At the r2SCAN level, NaO₃ [Imm2] shows a stiffness coefficient c44 of 15.1 GPa, a stiffness coefficient c55 of 8.0 GPa and a stiffness coefficient c66 of 10.8 GPa.

At the r2SCAN+rVV10 level, orthorhombic CuGeO₃ [Pmma] shows a stiffness coefficient c44 of 33.9 GPa, a stiffness coefficient c55 of 28.6 GPa and a stiffness coefficient c66 of 37.9 GPa.

At the r2SCAN level, YCoSi₂ [Cmcm] shows a stiffness coefficient c11 of 201 GPa, a stiffness coefficient c12 of 89.1 GPa, a stiffness coefficient c13 of 68.6 GPa, a stiffness coefficient c22 of 230 GPa, a stiffness coefficient c23 of 112 GPa and a stiffness coefficient c33 of 234 GPa.

According to r2SCAN, MnPd₉Cu₂ [P4/mmm] has a stiffness coefficient c11 of 211 GPa, a stiffness coefficient c12 of 151 GPa, a stiffness coefficient c13 of 153 GPa, a stiffness coefficient c33 of 212 GPa, a stiffness coefficient c44 of 83.0 GPa and a stiffness coefficient c66 of 78.4 GPa.

At the r2SCAN+rVV10 level, Sr₃La₃ScSe₈ [R3̄m] shows a stiffness coefficient c11 of 94.5 GPa, a stiffness coefficient c12 of 29.9 GPa, a stiffness coefficient c13 of 38.8 GPa, a stiffness coefficient c33 of 77.1 GPa, a stiffness coefficient c44 of 41.2 GPa and a stiffness coefficient c14 of -16.3 GPa.

According to r2SCAN, Ba₂CuF₇ [C2/c] has a stiffness coefficient c11 of 69.1 GPa, a stiffness coefficient c12 of 37.5 GPa, a stiffness coefficient c13 of 22.5 GPa, a stiffness coefficient c22 of 60.9 GPa, a stiffness coefficient c23 of 42.0 GPa and a stiffness coefficient c33 of 127 GPa.

At the r2SCAN level, BaMg₄Ga [Pmma] shows a stiffness coefficient c44 of 28.0 GPa, a stiffness coefficient c55 of 10.4 GPa and a stiffness coefficient c66 of 40.4 GPa.

At the r2SCAN level, Na₃NpO₄(OH)₂ [Fdd2] shows a stiffness coefficient c44 of 10.5 GPa, a stiffness coefficient c55 of 16.5 GPa and a stiffness coefficient c66 of 12.4 GPa.